First-principles data

Zn<sub>2</sub>Ni<sub>12</sub>CuAg (space group Cmmm), (001)-plane biaxial strain: -1.5% by PBEsol → volume 10.9 Å³/atom
SrScNi2Ga2 (space group P-3m1) by r2SCAN → volume 19.1 Å³/atom
In<sub>2</sub>Cu<sub>3</sub>SnSb<sub>3</sub> (space group Cm), [010] axis strained uniaxially by -1.5% by PBEsol (remark: doubtful) → density of states within about 0.2 eV of the Fermi level 0.448 states/eV per atom, energy relative to the unstrained cell 0.513 meV/atom
Hf6NO (space group R-3), at 3 GPa by HSE06 → calculated band gap 0.00 eV
Sc<sub>2</sub>AuGa<sub>3</sub> (space group P3m1), applied [0001]–[11-20] shear of +3.6% by PBEsol → density of states within about 0.2 eV of the Fermi level 0.289 states/eV per atom, energy relative to the unstrained cell 4.928 meV/atom, shear stress 2.430 GPa
PbGe<sub>7</sub>SeTe<sub>7</sub> (space group Cm) by PET-OMat-S (machine-learned potential) → energy of formation -0.14 eV/atom
V<sub>2</sub>FePt<sub>9</sub> (space group P4/mmm) by PET-OMat-S (machine-learned potential) → volume 15.0 Å³/atom
BaMgZn<sub>2</sub> (space group R3m), [0001] axis strained uniaxially by +2% by PET-OMat-S (machine-learned potential) → volume 28.5 Å³/atom
CoPd<sub>4</sub>Ni<sub>2</sub>Cu (space group P4mm) by PET-OMat-S (machine-learned potential) → volume 13.3 Å³/atom
Al5Sb3Te3 (space group Pmm2) by PBEsol → volume 30.3 Å³/atom
Ru<sub>2</sub>Ni<sub>2</sub>Ge<sub>3</sub>Si (space group Pm) by PET-OMat-S (machine-learned potential) → volume 14.1 Å³/atom
Mg<sub>4</sub>SSe<sub>2</sub>Te (space group C222), C222-ordered by HSE06 → energy of formation -1.33 eV/atom